crystal & case & theory & remark & Φ_(surface+adsorbate) [eV] \\
\hline
(2×2)-O_hcp/Ru(0001) at θ_O = 0.25 & intact adsorbed SiMe3(OEt), coverage 0.99 per nm² & r2SCAN on r2SCAN+rVV10 geometries & - & 4.05 \\
bare (0001)-oriented cobalt surface & reacted SF4 (split into F2S (on Co) and 2 × F (on Co)), coverage 1.19 per nm² & r2SCAN on r2SCAN+rVV10 geometries & other products may be lower & 5.60 \\
Ir(111) with one fcc-bound O atom per four top-layer Ir atoms (2×2 periodicity) & intact adsorbed HNEtMe, coverage 0.98 per nm² & r2SCAN on r2SCAN+rVV10 geometries & - & 4.46 \\
bare (111)-oriented copper surface & reacted BI3 (split into BI (on Cu) and 2 × I (on Cu)), coverage 1.14 per nm² & r2SCAN on r2SCAN+rVV10 geometries & other products may be lower & 4.68 \\
bare (110)-oriented tantalum surface & reacted MoF6 (split into F4Mo (on Ta) and 2 × F (on Ta)), coverage 0.81 per nm² & r2SCAN on r2SCAN+rVV10 geometries & other products may be lower & 4.60 \\
(111) surface of TiN with a full NH overlayer where the next nitrogen layer would lie & intact adsorbed HfBr4, coverage 1.08 per nm² & r2SCAN on r2SCAN+rVV10 geometries & an idealized termination & 5.90 \\